Computed values

r2SCAN meta-GGA predicts that an O atom (bonded to 1 In, 1 Ga and 1 Zn; 3.03 Å from the defect) at an O vacancy holding one H (charge +1; as H on metal; the missing O was bonded to 1 In and 3 Zn; nearest metals Zn at 1.9 Å, Zn at 2.0 Å, In at 2.0 Å, Zn at 2.8 Å and Zn at 3.3 Å) in amorphous InGaZnO<sub>4</sub> (remark: not checked against measurements; a learned potential made the glass; includes a lasting rearrangement of the glass; without the cell's charged background, about 0.2 eV higher per unit of positive charge; with the core hole its sign may differ) has an initial-state O 1s core-level binding energy shift relative to the O average in the defect-free film of 0.18 eV and an initial-state ΔBE(O 1s) vs. the same atom without the defect of 0.17 eV.